{"compound": "cubic TiN", "space_group": "No. 225", "system": "A step, running along a close-packed direction and exposing a square microfacet, on N-terminated (111) terraces, unreconstructed, one layer high, from the vicinal (335) surface with terraces 9.5 Å wide, lowest-energy edge termination in PBEsol at midway chemical potentials, whose least coordinated atom is N with 3 neighbours, with 0.33 fewer N atoms per period than the crystal and its terraces would have", "method": "LDA on rescaled PBEsol geometries", "remark": "the same calculation in r2SCAN+rVV10 missed its lab check; the unreconstructed terrace may be unstable against steps", "step-edge formation energy per repeat (Δμ at the centre of the window between the elemental limits) [meV]": -930, "E_step per unit length (μ midway between the pure-element limits) [meV/Å]": -314.6, "E_step per period (Ti-rich, μ_Ti = μ of pure Ti) [meV]": -1656, "E_step per period (N-rich, μ_N = μ of pure N) [meV]": -204}
{"compound": "gaseous NiO", "system": "name: nickel monoxide", "method": "ωB97X-D3(BJ)", "E_ZPE [eV]": 0.056, "harmonic vibrational wavenumber [cm^-1]": 906}
{"compound": "SiH3(NMe2) adsorbed on fluorinated monoclinic HfO2(001), with 7.6 bridging F per nm²", "system": "coverage 0.95 per nm², intact", "method": "r2SCAN+rVV10", "remark": "not checked against measurements; one of several forms of this termination; the surface is metastable, as it has a lower form; at best metastable, as a reacted form is lower in r2SCAN+rVV10", "energy of adsorption, negative when adsorption is favorable [eV]": -1.33}
{"compound": "dissociative attachment process e + SiHF2 → F + SiHF⁻ in the gas phase", "method": "ωB97M-V//ωB97X-D3(BJ)", "remark": "not checked against measurements", "reaction threshold energy from thermochemistry at 0 K [eV]": 4.42}
{"compound": "polar orthorhombic (Pca21) Hf0.5Zr0.5O2 with Lu on 6.25% of the cation sites and compensating vacancies on 1.56% of the O sites", "system": "(001) film at -2% biaxial strain, one quasi-random Hf15Zr15Lu2O63 cell, single domain, axis 1 the long one and 3 along the polarization as counted from fluorite", "method": "DFT-r2SCAN", "remark": "not checked against measurements", "second-order elastic constant C44 [GPa]": 89, "second-order elastic constant C55 [GPa]": 90, "second-order elastic constant C66 [GPa]": 133}
{"compound": "interstitial Ga inside the layer in free-standing monolayer GaS", "method": "r2SCAN+rVV10", "remark": "such values missed their lab check", "trap level Et − Ev (2+/+) [eV]": -0.90, "trap depth Ec − Et (2+/+) [eV]": 3.70, "ε(+2/+1) − E_vac [eV]": -7.39}
{"compound": "surface reaction Si2H6* + Cl* → SiH3SiH2* + HCl* on the Ru/Si-terminated (110) surface of CsCl-type RuSi", "method": "harmonic transition-state theory on r2SCAN+rVV10//rev-vdW-DF2", "remark": "the same calculation in rev-vdW-DF2 missed its lab check on barriers; an adsorbate has partly split", "log10 of the forward reaction rate per site in s⁻¹ at unit coverages and 200 °C": 4.1, "log10 of the forward reaction rate per site in s⁻¹ at unit coverages and 300 °C": 5.8, "log10 of the forward reaction rate per site in s⁻¹ at unit coverages and 400 °C": 6.8}
{"compound": "amorphous InGaZnO4 quenched at 270 K/ps", "system": "metal with the most spin at an O vacancy (charge +1)", "method": "LAK on r2SCAN geometries", "remark": "not checked against measurements; a learned potential made the glass; the isotropic part lacks core polarization; such forms are almost never the stable ones; most sites may ionize in a larger cell; some sites aren't minima in HSE06", "isotropic ¹¹⁵In hyperfine coupling (mean over 13 sites where that is In) [MHz]": 2942, "¹¹⁵In isotropic hyperfine constant A_iso (lowest of the 13 sites at which that atom is In) [MHz]": 1373, "¹¹⁵In isotropic hyperfine constant A_iso (highest of the 13 sites at which that atom is In) [MHz]": 5251, "scatter (1σ) of the isotropic ¹¹⁵In hyperfine coupling (over 13 sites where that is In) [MHz]": 1325, "isotropic ¹¹⁵In hyperfine coupling (mean over the 9 sites where it's bonded to 4 O) [MHz]": 2958, "isotropic ¹¹⁵In hyperfine coupling (mean over the 3 sites where it's bonded to 5 O) [MHz]": 3173}